Calculated properties

When a (110) thin film of Sn3AsTe2 (slab thickness of about 12 Å, indexed in the ordered cell, Sn atoms nearest the surface replaced with Hf) is calculated with r²SCAN, the ionization potential is 3.9 eV.
We ran PBEsol on Mg4CdHgSe6 [P1, #1] and found that its mean electron mass is 0.15 electron masses.
We ran PBEsol on Li3LaAu4 [C2/m, #12] and found that its calculated band gap is 0.0 eV.
When La4Cu2O (100) [I4/mmm, #139] (film thickness 9.8 Å) is calculated with r²SCAN, the density of states within about 0.2 eV of the Fermi level is 0.926 states/eV per atom.
We ran HSE06 on BaCuAgO2 [C2/c] and found that its median energy of the optical transitions is 6.802 eV.
When Cd2ZnSSe2 (11-20) [P3m1, #156] (film thickness 10.3 Å) is calculated with optPBE-vdW, the ionization potential is 5.9 eV.
We ran r²SCAN on a Zn_Al center (next to 6 Al, 4 Co and 4 Cu) in RuCoCu2Al4 [P4mm, #99] (1 out of 16) and found that its density of states within about 0.4 eV of the Fermi level is 0.297 states/eV per atom, its spin polarisation near the Fermi level is -1.06 %, its net spin moment of the cell is 1.688 μB and its largest spin moment on one atom is 0.644 μB.
When the (100) surface of Cu2GeS3 [Imm2] (7.5 Å film) is calculated with HSE06, the ionization potential is 5.9 eV.
When Sc2Ga2Al [P4/mbm] is calculated with MS-B86bl, the density of states within about 0.4 eV of the Fermi level is 0.474 states/eV per atom.
When Hf2InC (11-20) [R3m, #160] (film thickness 6.6 Å) is calculated with r²SCAN, the density of states within about 0.2 eV of the Fermi level is 0.719 states/eV per atom.
We ran r²SCAN on a Mg_In center (next to 9 In) in CoIn8 [P31m, #157] (1 out of 24) and found that its lattice constant a is 7.783 Å, its lattice constant c is 3.994 Å, its mean distance from the doped site to its 9 nearest neighbours is 3.125 Å and its change in volume per atom is -0.432 %.
We ran BEEF-vdW on BaSrPd2Zn2 [P-3m1, #164] and found that its density of states within about 0.4 eV of the Fermi level is 0.414 states/eV per atom.
When IrNiO4 [P2/c] is calculated with PBEsol, the density of states within about 0.4 eV of the Fermi level is 0.694 states/eV per atom, the spin polarisation near the Fermi level is 2.44 % and the largest spin moment on one atom is 0.269 μB.
When WRh3 (100) [I4/mmm, #139] (film thickness 7.6 Å) is calculated with HSE06, the density of states within about 0.2 eV of the Fermi level is 0.577 states/eV per atom.
When the (100) surface of K2HgSeTe [P21/m] (15.9 Å film) is calculated with r2SCAN+D3(BJ)-ATM, the ionization potential is 4.0 eV.
When a neutral S interstitial in Sc2ZrS3 [P63/mmc] (36-atom cell, from the pure elements) is calculated with PBEsol, the defect formation energy is 2.0 eV.
We ran HSE06 on a (110) thin film of ScNi (approximately 9 Å thick, with Pt on the outermost Ni sites) and found that its calculated band gap is 0.0 eV.
When MgCd3Te2Se2 [Cmm2, #35] is calculated with HSE06, the density is 5.111 g/cm³, the mean distance to the nearest neighbour is 2.679 Å, the lattice constant a is 8.936 Å, the lattice constant b is 8.940 Å, the lattice constant c is 6.301 Å and the mean distance from Te to its 4 nearest neighbours is 2.803 Å.
We ran BEEF-vdW on YInSe3 [P2_1/m, #11] (remark: doubtful: it includes the strain energy of another functional's geometry) and found that its energy of formation is -1.2 eV per atom.
When Ti5ZnSb2 (101) [I4/mcm, #140] (film thickness 6.9 Å) is calculated with r²SCAN, the surface energy is 1.7 J/m².
When a neutral V_W center in Nb3W [R-3m, #166] (32-atom cell, Nb-rich growth conditions) is calculated with PBEsol, the defect formation energy is 3.4 eV.
We ran r2SCAN+rVV10 on a Hg_In center in Au4InSn2 [Pbam, #55] (1 out of 4) and found that its substitution energy is 0.6 eV.
We ran r²SCAN on a Ta_Nb center (next to 6 Nb and 2 Ti) in TiNb8 [I4/mmm, #139] (1 out of 24) and found that its substitution energy is 0.0 eV.
When a neutral O_i center in Pd6Cu2Ge [P-62m, #189] (27-atom host supercell) is calculated with r²SCAN, the largest shift of a host atom is 0.361 Å.